Computed values

Formula & Space group & Case & Functional & Remark & Result \\
\hline
Ba$_{2}$Cd$_{2}$O$_{2}$SeTe & P3m1 & fixed Ba$_{2}$Zn$_{2}$O$_{2}$SeTe cell & SOGGA & doubtful & mean high-frequency relative permittivity 6.141; directionally averaged long-wavelength refractive index 2.478 \\
RaSe & Fm-3m & on the lattice of RaTe & PBEsol & - & mean high-frequency relative permittivity 5.073; directionally averaged long-wavelength refractive index 2.252; birefringence Δn (n$_{e}$ − n$_{o}$) 0.000 \\
ScInCdSe$_{3}$ & Cmcm & - & r2SCAN & doubtful: this method may have relaxed the cell to another structure than the given one & mean high-frequency relative permittivity 9.515 \\
HfSn$_{3}$O$_{8}$ & P2 & - & r2SCAN & - & mean high-frequency relative permittivity 4.216; directionally averaged long-wavelength refractive index 2.053 \\
Sr$_{3}$VAsO$_{8}$ & R3m & - & PBEsol & - & mean high-frequency relative permittivity 3.676; directionally averaged long-wavelength refractive index 1.917; birefringence Δn (n$_{e}$ − n$_{o}$) 0.015 \\
Li2AcAlTe2SeS & Cm & - & r2SCAN & - & mean high-frequency relative permittivity 6.298; directionally averaged long-wavelength refractive index 2.510 \\
Bi$_{2}$InTe$_{3}$SeCl & Cm & - & PBEsol & doubtful & mean high-frequency relative permittivity 17.44; directionally averaged long-wavelength refractive index 4.176 \\
AlInN2 & P-4m2 & +3% uniaxial strain along [100] & PBEsol & doubtful & mean high-frequency relative permittivity 6.500; directionally averaged long-wavelength refractive index 2.550 \\
RhSc$_{2}$AlS$_{6}$ & R$\bar{3}$ & - & r2SCAN & doubtful & mean high-frequency relative permittivity 10.75; directionally averaged long-wavelength refractive index 3.279 \\
Mg3Cd3Se2Te4 & P3m1 & -1% biaxial strain in the (0001) plane & PBEsol & doubtful & mean high-frequency relative permittivity 6.774; directionally averaged long-wavelength refractive index 2.603 \\
Cs$_{2}$RbTlCl$_{4}$ & I4/mmm & - & r2SCAN & - & mean high-frequency relative permittivity 2.641; directionally averaged long-wavelength refractive index 1.625; birefringence Δn (n$_{e}$ − n$_{o}$) -0.010 \\
Sc$_{2}$TiSnO$_{7}$ & Cm & - & HLE16 & - & mean high-frequency relative permittivity 3.916; directionally averaged long-wavelength refractive index 1.979 \\